With optB88-vdW//rev-vdW-DF2, we obtain for the dissociation of adsorbed H2O into adsorbed OH and H on CH2CHCH2-precovered Ru(0001) (2.9 CH2CHCH2 per nm²) (supercell area of 1.02 nm²) (remark: not checked against measurements) a reaction energy for separately adsorbed reactants and products of -0.52 eV.
Calculations on RuSi (ruthenium silicide) in Pm-3m (pure shear stress on the (123) plane in the [-1-11] direction) with PBEsol (remark: not checked against measurements; in r2SCAN an instability sets in before the peak) yield an engineering shear strain γ at the ideal shear strength of 19.2 %.
With r2SCAN, we obtain for an O atom (bonded to 1 In and 2 Ga at 1.85 to 2.20 Å) in amorphous In-Ga-Zn-O (In:Ga:Zn = 1:2:1) (defect-free, melt-quenched sample 6) (remark: such values missed their lab check; a learned potential made the glass) a C_Q(¹⁷O) of 2.87 MHz and an asymmetry ηQ of the quadrupole coupling tensor of 0.61.
Calculations on solid Ni(thd)2(phen) (P-1 molecular crystal, primitive cell of 2 formula units, disorder represented by an ordered model) with rev-vdW-DF2 (remark: this method missed its lab check on differences between like compounds; this functional's sublimation energies depend on the pseudopotentials) yield a ΔE_sub (static, no vibrations) of 187.1 kJ mol⁻¹, a sublimation enthalpy at 298 K from the static energy with a −2RT correction of 182.1 kJ mol⁻¹, an energy cost of breaking up the lattice into free molecules without geometry relaxation of 200.3 kJ mol⁻¹ and an energy of the gas-phase optimised molecule relative to the isolated molecule in its crystal conformation of -13.2 kJ mol⁻¹.
Calculations on an Al_Zn-Al_Zn pair in ZnTe (zinc telluride) (charge 0, Cs symmetry, local vibrational mode: the highest of 5, shared by the defect's Al and Al) with r2SCAN yield a wave number within the harmonic approximation of 389 1/cm and a harmonic vibrational frequency (64-site supercell, single k-point) of 389 1/cm.
With HISS, we obtain for a vacancy of Te in zinc-blende CdTe in F-43m (net spin 1 μB at charge +1 and 0 μB at charge 0) (remark: one charge is never the lowest (negative U); this method missed its lab check) a donor level (+1/0) above Ev of 0.90 eV and a donor level (+1/0) below Ec of 0.94 eV.
With HSE06, we obtain for an Al vacancy near the interface of a SiO2 layer on the polar faces of Al0.25Ga0.75N (d = 1.4 Å from interface 2 into Al0.25Ga0.75N, (000-1) N-face of Al0.25Ga0.75N abutting SiO2, NN: 4 N) (remark: one site in one model; the defect moves or rebonds away from this site) a spin-only total magnetic moment of the supercell, charge state +1 of 2 Bohr magnetons, a minimum N–N distance across the vacancy (q = +1) of 1.28 Å and a largest atomic Hirshfeld spin population, on N, charge state +1 of 0.96 Bohr magnetons.
With PBEsol, we obtain for diffusion of the pair of substitutional Cl and a vacancy on Al sites along the Σ11 (113)[1-10] symmetric tilt grain boundary in L12 Al3Sc (remark: not checked against measurements; a lower path may exist) a migration activation energy Ea,m parallel to [1-10] of 1.70 eV, a migration activation energy Ea,m parallel to [33-2] of 1.92 eV, a minimum migration barrier over directions, relative to the bulk value of 0.19 eV and a migration barrier in the easiest direction minus the bulk's, plus the segregation energy of -0.71 eV.
With HSE06, we obtain for a C_i-Ti_Si pair in 4H-SiC in P63mc (4H polytype, charge -1, spin 1/2, on the quasi-cubic site of Si, about Cs symmetry, nucleus: Si with 4 C at 1.71 to 1.87 Å, 1.71 Å from the atom with the most spin) an atomic spin population (Voronoi partitioning) of 0.009 electrons, a s-orbital spin population in the atom's PAW sphere of -0.003 electrons, a local p-channel spin population (PAW-sphere projection) of -0.008 electrons and a d-orbital spin population in the atom's PAW sphere of 0.012 electrons.
With RPBE on r2SCAN geometries, we obtain for Os_Si in NiSi (nickel silicide) in Pnma (element-rich limits at μi = μi(pure element) or where a vacancy formation energy reaches zero, other compounds neglected) (remark: not checked against measurements) a solution energy of Os under Ni-rich conditions, relative to bulk Os of 2.03 eV and a solution energy of Os under Si-rich conditions, relative to bulk Os of 2.96 eV.
With RPBE//r2SCAN+rVV10, we obtain for the etch step (*Ge)3GeH + F2(g) → (*Ge)2GeHF + *GeF (F2 breaking the Ge-Ge back bond) on Ge(111):H (1 H per top Ge) (cell area 1.25 nm²) (remark: not checked against measurements) an energy of the product state with respect to the non-interacting reactants of -4.43 eV.
With HSE06 on r2SCAN geometries, we obtain for the recoil ejection of H from the surface of rearranged form of bare monoclinic HfO2(001), then modified (added HCl: 0.9 per nm²) (outward normal impulse on an outermost hydrogen atom bound to 1 surface oxygen atom, 1.06 nm² simulation cell at 0 K) (remark: not checked against measurements) an energy to remove a neutral H atom to infinity without relaxation of 5.39 eV.
With ωB97M-V/SMD//B3LYP-D4, we obtain for the second saddle point on the aqueous HF pathway breaking the Ge-N bond of GeF3-NH2, a cluster model of a surface-oxidised nitride of Ge (3 further explicit waters, etchant at 1 mol/L, associative path; at this point: 2 H transfers) a Ge(central)–N(leaving) Wiberg index of 0.80, a net atomic charge of the germanium centre from intrinsic atomic orbitals of 1.87 e and an intrinsic atomic orbital (IAO) charge of the departing nitrogen of -0.94 e.
Calculations on an ordered monolayer of the thiol C12H23F3S (R-SH → RS* + ½ H2, R = 12,12,12-trifluorododecyl) on bare Rh(111) (4.02 molecules per nm², 1 per cell) with rev-vdW-DF2 yield a total number of gauche linkages in the tails of 0 per cell, an average number of bonds to the surface of 3 per molecule and an average length of the bonds between the molecule's sulfur and surface rhodium of 2.50 Å.
Calculations on the reaction AlH(CH3)2* → AlH(CH3)* + CH3* on Al-terminated Al3Ta(110) precovered with 3.6 N(CH3)2 per nm² (1.4 nm² cell) with r2SCAN+rVV10//rev-vdW-DF2 (remark: the same calculation in rev-vdW-DF2 missed its lab check on clean surfaces' barriers; the layer rearranges into a higher form than its reference, and a lower one may exist; only an estimate, as no saddle converged) yield an activation energy from the adsorbed reactant of 0.25 eV and a ΔEa,app (covered − clean), with gas-phase reference states of 0.32 eV.
Calculations on the bound S–vacancy pair, with the vacancy on the Si site, in IrSi (iridium silicide) in Pnma with PBEsol on rescaled r2SCAN geometries (remark: not checked against measurements) yield a common logarithm of the vacancy content per matrix atom that puts half of the S in S–vacancy complexes at 100 °C of -63.1, a common logarithm of the vacancy content per matrix atom that puts half of the S in S–vacancy complexes at 400 °C of -35.3 and a common logarithm of the vacancy content per matrix atom that puts half of the S in S–vacancy complexes at 800 °C of -22.5.
Calculations on Ti(OiPr)4 adsorbed on bare Cu2O(111) (coverage 0.81 per nm², intact) with r2SCAN+rVV10 yield a minimum Ti-O distance between adsorbate Ti and surface O of 1.98 Å, a minimum O-Cu distance between adsorbate O and surface Cu of 1.88 Å, a maximum change in Ti–O bond length upon adsorption of 0.249 Å and a maximum change in C–O bond length upon adsorption of 0.043 Å.
Calculations on Fe_Ga in GaSb (gallium antimonide) (1 × 10^20 defects per cm^3, each with charge -1 and 4 unpaired electrons, no phonon scattering by free carriers) with r2SCAN + T-matrix and Boltzmann transport (remark: this method missed its lab check on dopants that give free carriers; the defect's scattering is probably a little low; leaves out scattering by the defect's spin or reorientation) yield a mean phonon scattering rate at 0.5 THz due solely to defect-induced IFC changes of 0.10 ns⁻¹, a mean phonon scattering rate at 1 THz due solely to defect-induced IFC changes of 2.5 ns⁻¹, a mean phonon scattering rate at 1.5 THz due solely to defect-induced IFC changes of 25 ns⁻¹, a mean phonon scattering rate at 2 THz due solely to defect-induced IFC changes of 28 ns⁻¹ and a mean phonon scattering rate at 3 THz due solely to defect-induced IFC changes of 2.4 ns⁻¹.
With r2SCAN, we obtain for an O atom (bonded to 2 In and 2 Zn; 2.89 Å from the defect) at interstitial H (charge +1; as a hydroxyl; nearest metals Zn at 2.4 Å, Zn at 2.4 Å, In at 2.6 Å, Ga at 2.7 Å and In at 2.9 Å) in amorphous In-Ga-Zn-O (In:Ga:Zn = 5:1:6) (remark: not checked against measurements; a learned potential made the glass; without the cell's charged background, about 0.2 eV higher per unit of positive charge; with the core hole its sign may differ) an initial-state O 1s core-level binding energy shift relative to the O average in the defect-free film of 0.25 eV and an initial-state contribution to the O 1s binding energy shift, referenced to the same atom with no defect present of 0.02 eV.
With ωB97X-D3(BJ), we obtain for the saddle point for the gas-phase RuCl4 + AlI3 → RuCl3I + AlClI2 ligand-exchange reaction (2-step reaction in the singlet state, step 2) a d(Ru–Cl) for the bond broken by the reaction of 3.66 Å, a Ru–Cl Mayer BO (bond cleaved in the reaction) of 0.04, a d(Al–I) for the bond broken by the reaction of 2.73 Å, an Al–I Mayer BO (bond cleaved in the reaction) of 0.50, a distance between the Ru and I atoms that become bonded in the reaction of 2.50 Å and a Mayer bond order of the Ru–I bond formed in the reaction of 1.07.
Calculations on the reaction O-H* + ZnEt2 → O-ZnEt* + C2H6 (first ligand exchange) on GaN(0001) with every top Ga atom capped, three in four by OH and one in four by H2O (1.05 nm² supercell) with RPBE//r2SCAN+rVV10 (remark: not checked against measurements; other bonds change too; the polar slab has an unscreened field) yield an E_rxn (separated products vs. separated reactants) of -1.62 eV, a pre-desorption reaction energy, from separated reactants to adsorbed products of -1.49 eV and an energy cost of desorbing the gaseous product from the surface of -0.13 eV.
With G0W0@ωB97X-D3(BJ)//ωB97X-D3(BJ), we obtain for gaseous InH3(NCMe) (name: (acetonitrile)trihydridoindium) (remark: not checked against measurements) a binding energy of the occupied level numbered 2 from the HOMO, degenerate sets counted once of 12.6 eV, a binding energy of the occupied level numbered 3 from the HOMO, degenerate sets counted once of 13.8 eV, a binding energy of the occupied level numbered 4 from the HOMO, degenerate sets counted once of 15.9 eV, a binding energy of the occupied level numbered 5 from the HOMO, degenerate sets counted once of 17.2 eV, a binding energy of the occupied level numbered 6 from the HOMO, degenerate sets counted once of 18.5 eV and a binding energy of the occupied level numbered 7 from the HOMO, degenerate sets counted once of 23.3 eV.
With r2SCAN+rVV10 on rev-vdW-DF2 geometries, we obtain for an ordered monolayer of C6H6O (R-OH → RO* + ½ H2, R = phenyl) on bare Cu(100) substrate (surface density 4.51 molecules per nm², 2 in each cell) (remark: this kind of calculation missed its lab check; such changes were mostly too negative) a work function difference (coated minus uncoated) of -0.30 eV.
With r2SCAN, we obtain for a V_O-La_Al pair in sapphire (Al2O3) (spin-polarized, total moment 0 μB at charge state 0 and 1 μB at charge state -1) an offset ΔQ of the potential energy curve minima for charge states 0 and -1 of 2.15 amu^½ Å and a largest single-atom relaxation between charge states 0 and -1 of 0.15 Å.
Calculations on Ir_Si in beta-Si3N4 (charge -1, spin 1, about Cs symmetry, nucleus: Si with 4 N at 1.66 to 1.76 Å, 2.98 Å from the atom with the most spin, mean of 2 alike) with r2SCAN on HSE06 geometries (remark: the ground state is unsure; the isotropic part lacks core polarization) yield a ²⁹Si isotropic hf coupling (Axx + Ayy + Azz)/3 of -8.17 MHz and an anisotropic part b of the silicon-29 hyperfine interaction (where A∥ = a + 2b) of 0.66 MHz.
Calculations on a bilayer of WSiGeN4 (N-Si-N-W-N-Ge-N from the bottom) on WSi2N4 in AbBcBbA AcCbCcA stacking (atomic planes listed from the bottom, A/B/C for anions, layers strained to share one in-plane unit cell) with HSE06-D3(BJ) on r2SCAN+rVV10 geometries (remark: not checked against measurements) yield a potential step ΔV (upper minus lower vacuum) of -559.3 mV.
With HISS, we obtain for Cr_Zn in zincblende ZnS (spin-polarized, total moment 4 μB at charge state 0 and 5 μB at charge state -1) an offset ΔQ of the potential energy curve minima for charge states 0 and -1 of 2.02 amu^½ Å and a largest single-atom relaxation between charge states 0 and -1 of 0.09 Å.
Calculations on the dissociation of adsorbed CH3CH2OH into adsorbed CH3CH2O and H on CO-precovered Ir(111) (7.8 CO per nm²) (supercell area of 1.03 nm²) with r2SCAN+rVV10//rev-vdW-DF2 (remark: not checked against measurements; the layer rearranges into a higher form than its reference, and a lower one may exist) yield a reaction energy for separately adsorbed reactants and products of 0.16 eV.
With r2SCAN, we obtain for an O atom (bonded to 2 In, 1 Ga and 1 Zn; 2.75 Å from the defect) at an O vacancy holding one H (charge -1; as H on metal; the missing O was bonded to 2 In and 1 Ga; nearest metals Ga at 2.0 Å, In at 2.4 Å, In at 2.4 Å, Zn at 3.1 Å and Ga at 3.1 Å) in amorphous In-Ga-Zn-O (In:Ga:Zn = 2:1:3) (remark: such values missed their lab check; a learned potential made the glass; it may ionize in a larger cell; metals trap two of the electrons, and in HSE06 such forms are almost never as stable as charge +1; includes a lasting rearrangement of the glass) a C_Q(¹⁷O) of -3.21 MHz and an asymmetry ηQ of the quadrupole coupling tensor of 0.71.
Calculations on a V_In-Zn_In pair in bixbyite In2O3 (on In bonded to 6 O at 2.18 Å on average and In bonded to 6 O at 2.19 Å on average, magnetization 4 μB per cell at charge +2 and 3 μB per cell at charge +1) with HSE06 (remark: the same atoms are lower as another defect; the spin is unsure; the host also self-traps holes; such energies were too low in their lab check) yield a Franck-Condon photoionization energy for hole release from charge +2 of 1.51 eV.
Calculations on a Si_Hf-La_Hf pair in HfZrO4 (hafnium zirconium oxide) in Pc (polar orthorhombic phase, Hf and Zr in alternate (001) planes, charge 0, spin 1/2, about C1 symmetry, nucleus: O with 1 Si at 1.69 Å, 1 Zr at 2.26 Å and 1 La at 2.61 Å, 2.09 Å from the atom with the most spin) with HSE06 (remark: a lower, rearranged state exists) yield an isotropic hyperfine interaction with the oxygen-17 nucleus of -84.6 MHz, a ¹⁷O dipolar hyperfine coupling T (A∥ = a_iso + 2T) of -51.1 MHz, a ¹⁷O NQCC of 6.21 MHz, an asymmetry of the EFG tensor of 0.07, an atomic spin population (Voronoi partitioning) of 0.304 electrons and a s-orbital spin population in the atom's PAW sphere of 0.012 electrons.
Calculations on Al(C2H5)2(dmap) adsorbed on Al-terminated NiAl(100) (dmap: 1-dimethylamino-2-propoxide) with optB88-vdW//rev-vdW-DF2 (remark: the same calculation in rev-vdW-DF2 missed its lab check on binding energies) yield a Gibbs free energy change on adsorption (harmonic) at 200 °C and 10 Pa of -0.89 eV, a Gibbs free energy change on adsorption (harmonic) at 300 °C and 10 Pa of -0.57 eV and a Gibbs free energy change on adsorption (harmonic) at 400 °C and 10 Pa of -0.26 eV.